Computed values

Sc3Zr3RuTe2 (P-62m) by DFT (r2SCAN) -> absorption of a small sphere in water (400 to 700 nm) 16 μm²/μm³, absorption of a small sphere in water (700 to 1350 nm) 5.8 μm²/μm³
MgHf2Zr6 (P-6m2) by DFT (r2SCAN) -> absorption of a small sphere in water (400 to 700 nm) 14 μm²/μm³, absorption of a small sphere in water (700 to 1350 nm) 4.1 μm²/μm³
Ni3Cu (Pmmm) by DFT (r2SCAN) -> absorption of a small sphere in water (400 to 700 nm) 17 μm²/μm³, absorption of a small sphere in water (700 to 1350 nm) 3.4 μm²/μm³
La2PtCuSi4 (Amm2) by DFT (r2SCAN) -> absorption of a small sphere in water (400 to 700 nm) 16 μm²/μm³, absorption of a small sphere in water (700 to 1350 nm) 5.3 μm²/μm³
CuSi (Pnma) by DFT (r2SCAN) -> absorption of a small sphere in water (400 to 700 nm) 7.5 μm²/μm³, absorption of a small sphere in water (700 to 1350 nm) 3.1 μm²/μm³
PtCuZnAl (F-43m) by DFT (r2SCAN) -> absorption of a small sphere in water (400 to 700 nm) 29 μm²/μm³, absorption of a small sphere in water (700 to 1350 nm) 1.1 μm²/μm³
Sc3MgAg4 (P4/mmm) by DFT (r2SCAN) -> absorption of a small sphere in water (400 to 700 nm) 26 μm²/μm³, absorption of a small sphere in water (700 to 1350 nm) 7.9 μm²/μm³
Hf5IrZn4 (P4/mmm) by DFT (r2SCAN) -> absorption of a small sphere in water (400 to 700 nm) 14 μm²/μm³, absorption of a small sphere in water (700 to 1350 nm) 4.2 μm²/μm³
Ta5W (P4/mmm) by DFT (r2SCAN) -> absorption of a small sphere in water (400 to 700 nm) 15 μm²/μm³, absorption of a small sphere in water (700 to 1350 nm) 5.7 μm²/μm³
NiCu5Al2 (Pbam) by DFT (r2SCAN) -> absorption of a small sphere in water (400 to 700 nm) 23 μm²/μm³, absorption of a small sphere in water (700 to 1350 nm) 3.6 μm²/μm³
Zn5Al (C2/m) by DFT (r2SCAN) -> absorption of a small sphere in water (400 to 700 nm) 7.0 μm²/μm³, absorption of a small sphere in water (700 to 1350 nm) 0.39 μm²/μm³
inverse Heusler Fe2CoGa by DFT (r2SCAN) -> absorption of a small sphere in water (400 to 700 nm) 16 μm²/μm³, absorption of a small sphere in water (700 to 1350 nm) 6.2 μm²/μm³
Zr2Ag4Zn3 (Fmmm) by DFT (r2SCAN) -> absorption of a small sphere in water (400 to 700 nm) 19 μm²/μm³, absorption of a small sphere in water (700 to 1350 nm) 4.8 μm²/μm³
NbIr2Cu (I4/mmm) by DFT (r2SCAN) -> absorption of a small sphere in water (400 to 700 nm) 9.5 μm²/μm³, absorption of a small sphere in water (700 to 1350 nm) 4.1 μm²/μm³
SrRhPdSnSb (P4/nmm) by DFT (r2SCAN) -> absorption of a small sphere in water (400 to 700 nm) 34 μm²/μm³, absorption of a small sphere in water (700 to 1350 nm) 6.9 μm²/μm³
Zr3Ru2Ag (P4/mmm) by DFT (r2SCAN) -> absorption of a small sphere in water (400 to 700 nm) 14 μm²/μm³, absorption of a small sphere in water (700 to 1350 nm) 4.6 μm²/μm³
MnZn2Ga (P4/mmm) by DFT (r2SCAN) -> absorption of a small sphere in water (400 to 700 nm) 18 μm²/μm³, absorption of a small sphere in water (700 to 1350 nm) 5.1 μm²/μm³
LaAuSi (P63/mmc) by DFT (r2SCAN) -> absorption of a small sphere in water (400 to 700 nm) 17 μm²/μm³, absorption of a small sphere in water (700 to 1350 nm) 6.2 μm²/μm³
Zr5CuPb3 (P63/mcm) by DFT (r2SCAN) -> absorption of a small sphere in water (400 to 700 nm) 13 μm²/μm³, absorption of a small sphere in water (700 to 1350 nm) 5.8 μm²/μm³
Ta3WIr4 (Pmmm) by DFT (r2SCAN) -> absorption of a small sphere in water (400 to 700 nm) 8.6 μm²/μm³, absorption of a small sphere in water (700 to 1350 nm) 7.0 μm²/μm³
Sc2PTe (R-3m) by DFT (r2SCAN) -> absorption of a small sphere in water (400 to 700 nm) 12 μm²/μm³, absorption of a small sphere in water (700 to 1350 nm) 9.5 μm²/μm³
LiAcPt2Si2 (P-3m1) by DFT (r2SCAN) -> absorption of a small sphere in water (400 to 700 nm) 22 μm²/μm³, absorption of a small sphere in water (700 to 1350 nm) 7.8 μm²/μm³
MgPdAu (P63/mmc) by DFT (r2SCAN) -> absorption of a small sphere in water (400 to 700 nm) 25 μm²/μm³, absorption of a small sphere in water (700 to 1350 nm) 4.0 μm²/μm³
Ca2Pt2P (C2/c) by DFT (r2SCAN) -> absorption of a small sphere in water (400 to 700 nm) 17 μm²/μm³, absorption of a small sphere in water (700 to 1350 nm) 5.6 μm²/μm³